Calculated properties

Calculations on O on N's site next to a vacancy of N in wurtzite GaN (P63mc) (charge +1, spin 1/2, about Cs symmetry, nucleus: Ga with 3 N at 1.94 to 1.98 Å, 2.91 Å from the atom with the most spin) with DD-PBE0 on HSE06 geometries (remark: the isotropic part lacks core polarization) yield a gallium-69 contact hyperfine constant of 52.2 MHz and a Ga-69 dipolar hyperfine constant A_dip (A∥ = A_iso + 2A_dip) of 13.1 MHz. Calculations on the O–In complex (O_i–In_Ga) in β-Ga2O3 (C2/m, #12) (charge -1, spin 1/2, on the Ga site with 6 O at a mean 2.00 Å, about C1 symmetry, nucleus: Ga with 6 O at 1.92 to 2.13 Å, 2.68 Å from the atom with the most spin) with HSE06 hybrid DFT (remark: this charge is never the stable one; the isotropic part lacks core polarization) yield a gallium-69 contact hyperfine constant of -19.6 MHz and a Ga-69 dipolar hyperfine constant A_dip (A∥ = A_iso + 2A_dip) of -0.46 MHz.